| Formula | Space group | Functional | Result | expt. |
|---|---|---|---|---|
| ScMnNi4 | P63mc, No. 186 | DFT (r2SCAN) | largest atomic moment 4.01 μB; magnetisation 0.88 T; size of the spin polarisation at Fermi level 56 %; lead of parallel spins over the best other order 14 meV per magnetic atom | - |
| CoThI6 | P-31c, No. 163 | r2SCAN+U+rVV10 | largest atomic moment 2.65 μB; magnetisation 0.00 T; lead of parallel spins over the best other order -1 meV per magnetic atom | - |
| CdMn2O3 | Immm, No. 71 | r2SCAN+U | largest atomic moment 4.24 μB; magnetisation 0.00 T; lead of parallel spins over the best other order -33 meV per magnetic atom | - |
| Ba6Cr5SiO16 | R32 | r2SCAN+U | largest atomic moment 2.39 μB; magnetisation 0.00 T; lead of parallel spins over the best other order -84 meV per magnetic atom | - |
| Ce2O2S | P-3m1 | DFT (r2SCAN) | largest atomic moment 0.90 μB | - |
| Co | P-3m1 | DFT (PBE) | largest atomic moment 1.73 μB; magnetisation 1.75 T; size of the spin polarisation at Fermi level 71 %; lead of parallel spins over the best other order 58 meV per magnetic atom | Co (P63/mmc): saturation magnetisation = 1.817 T (low-temperature limit); Co (phase not stated): ordered moment = 1.71 μB (for Co, spin moment, 3d plus 4s, neutron diffraction) |
| RbNiO2 | Ima2, No. 46 | r2SCAN+U | largest atomic moment 1.79 μB; magnetisation 0.00 T; lead of parallel spins over the best other order -263 meV per magnetic atom | - |
| NaCr5Se8 | C2/m, No. 12 | DFT (r2SCAN) | largest atomic moment 2.96 μB; magnetisation 0.58 T; lead of parallel spins over the best other order 9 meV per magnetic atom | - |
| Sr2MnFeO6 | Fm-3m, No. 225 | DFT (r2SCAN) | largest atomic moment 3.12 μB; magnetisation 0.73 T; size of the spin polarisation at Fermi level 88 %; lead of parallel spins over the best other order 8 meV per magnetic atom | - |
| V3CoB2 | Pmm2, No. 25 | DFT (r2SCAN) | largest atomic moment 1.56 μB; magnetisation 0.42 T; size of the spin polarisation at Fermi level 54 %; lead of parallel spins over the best other order 21 meV per magnetic atom | - |
| V2O3F | Imma, No. 74 | r2SCAN+U | largest atomic moment 1.47 μB; magnetisation 0.56 T; lead of parallel spins over the best other order 12 meV per magnetic atom | - |
| WF3 | Pm-3m, No. 221 | r2SCAN+U | largest atomic moment 1.50 μB; magnetisation 0.00 T; lead of parallel spins over the best other order -109.6 meV per magnetic atom | - |